A neutral titanium-on-bismuth antisite defect (Ti_Bi) (site 2 of 2) in Bi2TiMoO8 in No. 5 (24 atoms per supercell) was studied in RPBE, where its total spin moment per cell equals 1 Bohr magnetons and its max. atomic spin moment m_s equals 0.539 Bohr magnetons.

A neutral aluminum-site vacancy (V_Al) in ordered Ga0.5Al0.5P in No. 31 (32 atoms per supercell) was studied in GGA-PBE (remark: doubtful: the moment doesn't fit the electron count, so bands are partly filled on this k-mesh), where its total spin moment per cell equals 1.889 Bohr magnetons and its max. atomic spin moment m_s equals 0.196 Bohr magnetons.